DFT results

Within hybrid DFT (HSE06), tetragonal yttrium niobate(001) surface (space group I4₁/a, #88) (8.2 Å slab) is found to have an ionization energy of 8.33 eV.
Within r²SCAN+D3(BJ), Mo at the Nb position (MoNb) in Nb₂Cu₃O₈ (space group P-1, #2) (site fraction 1/4) (remark: not the ground state) is found to have a net spin moment of the cell of 5 μB and a largest spin moment on one atom of 0.662 μB.
Within BEEF-vdW, ZnZr₂Y (space group P4mm, #99) is found to have a density of states within about 0.2 eV of the Fermi level of 1.139 states/eV per atom and a mean Fermi velocity of 2.130 10⁵ m/s.
FeBiO4 (space group Cmmm) was studied in DFT (PBEsol) (remark: doubtful), where its bulk modulus equals 148 GPa.
Pd at the Ir position (PdIr) in IrCuLaGe₂ (space group I-4m2, #119) (site fraction 1/5) was studied in r²SCAN+rVV10, where its density of states within about 0.4 eV of the Fermi level equals 0.567 states/eV per atom.
Within MACE-MPA-0 (machine-learned potential), BaSbO₃ (space group C2/m, #12) is found to have a volume of 16.0 Å³/atom.
Within DFT (PBEsol), Hf₂SiGe (space group P4/mmm, #123) is found to have a volume of 19.1 Å³/atom.
Within hybrid DFT (HSE06), Sn₂Ni(010) surface (space group Pnma, #62) (6.0 Å slab) is found to have a computed band gap of 0.00 eV.
Within r²SCAN+D3(BJ)-ATM, a neutral F interstitial defect (Fᵢ) in Cu₂SrB₂O₆ (space group I4/mcm, #140) (44 atoms per supercell) (remark: not the ground state; doubtful: the moment doesn't fit the electron count, so bands are partly filled on this k-mesh) is found to have a net spin moment of the cell of 7.488 μB and a largest spin moment on one atom of 0.799 μB.
alpha-magnesium silver antimonide was studied in DFT (r2SCAN), where its energy of formation equals -0.26 eV/atom.
Within hybrid DFT (HSE06), InRbBr₂ (space group C2/c, #15) (remark: doubtful: it relaxed to a cell whose proportions differ from the given one's by over 8%) is found to have an energy of formation of -1.34 eV/atom.
Fe at the Cu position (FeCu) in cubic potassium copper fluoride (site fraction 1/7) was studied in DFT (PBEsol) (remark: doubtful: the cells may be in different spin or electronic states, so their differences needn't come from the stated change), where its substitution energy equals -1.78 eV.
Sn at the As position (SnAs) in AsP₃ (space group Cm, #8) (site fraction 1/12) was studied in rVV10, where its substitution energy equals 0.13 eV.
Within DFT (PBEsol), Mg₂EuGe₂ (space group Fmmm, #69) is found to have a density of states within about 0.4 eV of the Fermi level of 1.334 states/eV per atom, a spin polarisation near the Fermi level of 72.42 % and a largest spin moment on one atom of 6.561 μB.
In₂Ca₄O(001) surface (space group I4₁/amd, #141) (6.8 Å slab) was studied in DFT (r2SCAN) (remark: doubtful), where its density of states within about 0.2 eV of the Fermi level equals 0.725 states/eV per atom.
Within DFT (PBEsol), a neutral I antisite on the Pb site (IPb) (8-fold site) in Pb₄F₇I (space group Cmcm, #63) (24-atom supercell, referenced to the pure elements) (remark: doubtful: the cell's symmetry or starting geometry may have kept it from a lower structure) is found to have a defect formation energy of 5.62 eV.
Within DFT (r2SCAN), S substituting for O (3-fold site) in LiAlSi2O6 (space group C222) (1 in 18) is found to have a substitution energy of 4.01 eV.
La₃CSb(10-10) surface (space group P6₃/mmc, #194) (12.1 Å slab) was studied in HISS, where its computed band gap equals 0.00 eV.
SrBa₃Sb₄H₄ (space group P1, #1) was studied in PET-OMat-S (machine-learned potential), where its shear modulus (Hill average) equals 14.09 GPa, its Young's modulus (Hill average) equals 36.09 GPa, its highest zone-centre vibration of the computed cell equals 3776 cm⁻¹, its Poisson's ratio (Hill average) equals 0.281, its longitudinal speed of sound in a polycrystal equals 3.103 km/s and its transverse speed of sound in a polycrystal equals 1.714 km/s.
Within r²SCAN+D3(BJ), an isolated sheet of InSbSe (space group Pm, #6) (1L nanosheet) is found to have an energy of formation of -0.34 eV/atom.
Pd substituting for Mg in MgSiO3 post-perovskite (space group Cmcm) (1 in 12) was studied in hybrid DFT (HSE06), where its substitution energy equals 6.65 eV.
Ga₄Cu₄Ca₃(001) surface (space group I-43m, #217) (11.1 Å slab) was studied in r²SCAN+D4, where its density of states within about 0.2 eV of the Fermi level equals 0.626 states/eV per atom.
Within r²SCAN+rVV10, Pt at the Ni position (PtNi) in Al₂Cu₈NiRu (space group P3m1, #156) (site fraction 1/4) is found to have a substitution energy of -0.34 eV.
Y2MnSe3S (space group R-3m) was studied in DFT (PBEsol), where its volume equals 25.7 Å³/atom.